Simulation summary

1. MnLi in Pm-3m: GGA-PBEsol (remark: not the ground state) density of states within about 0.2 eV of the Fermi energy 0.988 states/eV per atom, ⟨vF⟩ 2.373 10⁵ m/s, spin polarization near the Fermi level -72.97 %, max. atomic spin moment ms 3.552 μ_B
2. CuIn4AuSn4 in C2: PBE+D3 (remark: doubtful: the k-mesh, or the interpolation on it, may be too coarse) density of states within about 0.2 eV of the Fermi energy 0.372 states/eV per atom
3. tetragonal cesium superoxide: GGA-PBE density of states within about 0.2 eV of the Fermi energy 2.243 states/eV per atom, ⟨vF⟩ 0.838 10⁵ m/s, orientationally averaged unscreened plasma frequency 1.644 eV, unscreened plasma energy in the basal plane 1.258 eV, c-axis unscreened plasma energy 2.223 eV, direction-averaged ρλ 15.50 10⁻¹⁶ Ω m²
4. InLi2PTe in P4/mmm, no. 123: r²SCAN density of states within about 0.2 eV of the Fermi energy 0.238 states/eV per atom
5. AuAgMg2 in Fm-3m: optB88-vdW density of states within about 0.2 eV of the Fermi energy 0.259 states/eV per atom, ⟨vF⟩ 13.38 10⁵ m/s
6. h-yttrium orthoferrite in P63/mmc, no. 194, FM spin arrangement: LDA density of states within about 0.2 eV of the Fermi energy 0.624 states/eV per atom, spin polarization near the Fermi level 11.04 %, max. atomic spin moment ms 3.272 μ_B
7. divanadium nitride in R-3m, no. 166: GGA-PBE density of states within about 0.2 eV of the Fermi energy 0.840 states/eV per atom, ⟨vF⟩ 2.906 10⁵ m/s
8. In3Lu in Pm-3m, no. 221, -3.6% biaxial (001) strain at constant perpendicular cell length: GGA-PBEsol density of states within about 0.2 eV of the Fermi energy 0.427 states/eV per atom, strain energy Es 33.72 meV atom⁻¹, average in-plane normal stress (+ tensile, − compressive) -6.719 GPa
9. niobium dioxide in P42/mnm, no. 136, with the lattice vectors of VO2: revTPSS density of states within about 0.2 eV of the Fermi energy 0.489 states/eV per atom
10. NbP in P-6m2, on the lattice of MoP: r²SCAN density of states within about 0.2 eV of the Fermi energy 0.258 states/eV per atom, ⟨vF⟩ 3.760 10⁵ m/s
11. Bi5Cd in P-62m, no. 189, P = 6 GPa: optB88-vdW (remark: doubtful) density of states within about 0.2 eV of the Fermi energy 0.553 states/eV per atom
12. TiTaSi2 in Cmmm, no. 65: r²SCAN density of states within about 0.2 eV of the Fermi energy 0.473 states/eV per atom
13. α-molybdenum disilicide, P = 6 GPa: GGA-PBEsol density of states within about 0.2 eV of the Fermi energy 0.087 states/eV per atom
14. PtNbS2Se2 in C2/m, no. 12, with the lattice vectors of VPtS2Se2: rVV10 density of states within about 0.2 eV of the Fermi energy 0.628 states/eV per atom
15. InFeCo2 in P4/mmm, no. 123: GGA-PBEsol (remark: doubtful) density of states within about 0.2 eV of the Fermi energy 0.356 states/eV per atom, spin polarization near the Fermi level 20.00 %
16. Cd3B2Ge3C2 in P-6m2, no. 187, P = 3 GPa: PBEsol+D3(BJ) density of states within about 0.2 eV of the Fermi energy 0.329 states/eV per atom
17. CuPdCoFe3 in Amm2, no. 38: GGA-PBEsol density of states within about 0.2 eV of the Fermi energy 0.657 states/eV per atom, spin polarization near the Fermi level -57.09 %, max. atomic spin moment ms 2.775 μ_B
18. SrCuSnO4 in I4mm, on the lattice of CaCuSnO4: GGA-PBEsol (remark: doubtful) density of states within about 0.2 eV of the Fermi energy 0.119 states/eV per atom
19. Mn2AlSb in P21: LAK density of states within about 0.2 eV of the Fermi energy 0.560 states/eV per atom, spin polarization near the Fermi level -33.54 %, max. atomic spin moment ms 3.166 μ_B
20. C49 titanium disilicide, applied [100]–[010] shear of +3%: LDA density of states within about 0.2 eV of the Fermi energy 0.260 states/eV per atom, strain energy Es 4.819 meV atom⁻¹, τ_shear 3.761 GPa
21. V2GeSn in P3m1, no. 156: r²SCAN (remark: doubtful) density of states within about 0.2 eV of the Fermi energy 0.587 states/eV per atom
22. MoW2Nb3 in P3m1, no. 156, uniaxial strain ε = -0.8% along [11-20]: optB88-vdW density of states within about 0.2 eV of the Fermi energy 0.605 states/eV per atom, strain energy Es 0.662 meV atom⁻¹, uniaxial stress (tension positive) -1.567 GPa
23. W5Ti in Cmmm, no. 65, P = 3 GPa: GGA-PBEsol density of states within about 0.2 eV of the Fermi energy 0.645 states/eV per atom
24. Ti5Zr in P-6m2, no. 187, uniaxial strain ε = +3% along [11-20]: GGA-PBE density of states within about 0.2 eV of the Fermi energy 1.090 states/eV per atom